Simulation summary

HSE06+D3(BJ) run on ZrPb2S5Se in P3m1, on the lattice of ZrSn2S5Se finished: computed Eg (direct) = 1.020 eV
rVV10 run on W2SnS3Se3 in Cm (remark: doubtful: the gap is so narrow that the bands may be crossed or inverted) finished: computed Eg (direct) = 0.226 eV
HISS run on SrCdF4 in I41/a, on the lattice of SrZnF4 finished: computed Eg (direct) = 7.694 eV
HSE06 run on Al2Si2O7 in C2/m finished: computed Eg (direct) = 7.301 eV
AM05 run on Lu2OSeF2 in R-3m, +1% biaxial strain in the (11-20) plane finished: computed Eg (direct) = 2.696 eV
GLLB-SC run on Al4SiGe3P4 in Cm, +2% biaxial strain in the (001) plane, other dimensions held finished: computed Eg (direct) = 1.036 eV
HSE06+D3(BJ) run on HfSeTe in P3m1, +1% biaxial strain in the (0001) plane finished: computed Eg (direct) = 1.285 eV, strain-induced change in total energy = 1.520 meV/atom, average in-plane stress (σxx + σyy)/2 (tensile > 0) = 1.092 GPa
DD-PBE0+SOC run on Sr2InBiO6 in C2/m finished: computed Eg (direct) = 2.404 eV